DFT results

harmonic transition-state theory on optB88-vdW//rev-vdW-DF2 gives CH3CH(CH3)OH* → CH3CH(CH2)OH* + H* on Cp-precovered Ir(111) (1.9 Cp/nm²) (lateral cell area: 1.61 nm²) (remark: the same calculation in rev-vdW-DF2 missed its lab check on clean surfaces' barriers; the layer has a lower arrangement that the search missed; may be too fast, as any rise to the separated fragments isn't counted) a decadic logarithm of the forward rate coefficient in s⁻¹ at 200 °C of 4.0, a decadic logarithm of the forward rate coefficient in s⁻¹ at 300 °C of 5.4, a decadic logarithm of the forward rate coefficient in s⁻¹ at 400 °C of 6.4 and a log10 of the reactive sticking coefficient at 300 °C, neglecting site blocking by the layer of -4.8.
harmonic transition-state theory on rev-vdW-DF2 predicts that the dissociation step Al(CH3)3(ad) → Al(CH3)2(ad) + CH3(ad) on Rh(211) precovered with 7.5 × 10¹⁴ CH3/cm² (lateral cell area: 1.07 nm²) (remark: this method missed its lab check on clean surfaces' barriers; an adsorbed state may be short-lived; it may split as it lands; the layer rearranges into a higher form than its reference, and a lower one may exist; may be too fast, as any rise to the separated fragments isn't counted) has a decadic logarithm of the forward rate coefficient in s⁻¹ at 200 °C of -1.0, a decadic logarithm of the forward rate coefficient in s⁻¹ at 300 °C of 0.8 and a decadic logarithm of the forward rate coefficient in s⁻¹ at 400 °C of 2.1.